Q: What does r²SCAN give for a vanadium atom occupying a Ta lattice site in N5Ta3 in Cmcm, orthorhombic (site 8f (6 × N, mean bond length 2.09 Å))?
A: The nearest-neighbor V-N distance (charge state +4) is 1.79 Å, the off-centre displacement of the V atom at charge +4 is 0.33 Å, the nearest-neighbor V-N distance (charge state -1) is 1.86 Å, the off-centre displacement of the V atom at charge -1 is 0.13 Å, the nearest-neighbor V-N distance (charge state -2) is 1.99 Å and the off-centre displacement of the V atom at charge -2 is 0.09 Å.